crystal & symmetry & system & functional & remark & energy of formation [eV/atom] \\
\hline
cubic MgAgY₂ & Fm3̄m & - & PET-OMat-S (machine-learned potential) & - & -0.18 \\
RaN2 & C2/c & - & LAK & doubtful: it includes the strain energy of another functional's geometry & -0.52 \\
tetragonal Mo₈NbTa & P4/m & superlattice period 1 + 1 & SG4 & - & -0.09 \\
tetragonal Ru₂PtNiBa₂Ge₄ & P4̄m2 & superlattice period 1 + 1 & r²SCAN & - & -0.61 \\
orthorhombic Al₄Ru₆WTi & Pmmm & superlattice period 1 + 1 & MS-B86bl & doubtful: it includes the strain energy of another functional's geometry & -0.67 \\
tetragonal InHfSc₂ & P4/mmm & - & TPSS & doubtful: it includes the strain energy of another functional's geometry & -0.24 \\
rhombohedral AlGaO₃ & R3c & - & r²SCAN & - & -2.73 \\
trigonal Cd₂Ag₂ScLaP₄ & P3m1 & superlattice period 1 + 1 & GGA-PBEsol & - & -0.62 \\